DFT results

When InGaSe3 (R3m, rhombohedral) is calculated with PBE+D3(BJ), the unit-cell parameter a is 3.934 Å, the c is 28.44 Å, the ρ_calc is 5.507 g cm⁻³, the average distance from each atom to its closest neighbor is 2.514 Å and the avg. interlayer spacing is 9.479 Å.

We ran r²SCAN on Cs3RbAs4O8 (Pm, monoclinic) and found that its average volume per atom is 22.0 Å³/atom.

We ran GGA-PBE on WMo2AlN4 (Cm, monoclinic) and found that its unit-cell parameter a is 12.32 Å, its b-axis lattice constant is 3.087 Å, its c is 5.850 Å, its ρ_calc is 7.607 g cm⁻³, its average distance from each atom to its closest neighbor is 1.940 Å and its ∠(a, c) of the conventional cell is 115.8 °.

We ran PET-OMAD-S+D3(BJ) (machine-learned potential) on BiSbSeTe2 (P2/m, monoclinic) and found that its G_Hill is 20.89 GPa, its Hill Young's modulus E_H is 54.34 GPa and its Poisson's ratio ν_H in the Hill approximation is 0.301.